Computed values

According to HSE06+D3(BJ), an O vacancy near the interface of amorphous Al2O3 on SnO(001) (6.1 Å into the amorphous Al2O3 from interface 2, at a site bonded to 3 Al) (remark: one site in one model; one charge is only metastable; not converged with the cell's size; this method missed its lab check) has a transition level above valence band of SnO (+1/0) of -0.02 eV, a transition level below conduction band of SnO (+1/0) of 0.26 eV, a transition level above valence band of amorphous Al2O3 (+1/0) of 3.35 eV and a transition level below conduction band of amorphous Al2O3 (+1/0) of 2.09 eV.